r2SCAN run on Co5Pt (P4/mmm) finished: site moments (Pt) = 0.32 μB
r2SCAN run on Ta3Ni5Sb5 (C2, monoclinic) finished: energy above hull = 0.0 meV/atom, cohesive energy = 4.92 eV/atom, density = 9.46 g/cm³, formation energy with spin-orbit coupling = -0.312 eV/atom
r2SCAN+rVV10 run on K2InPuBr6 (P21/c) finished: site moments (Pu) = 4.80 μB
r2SCAN+rVV10 run on BaPdSe2 (Cmcm, orthorhombic) finished: distance to the next valence band = 0.22 eV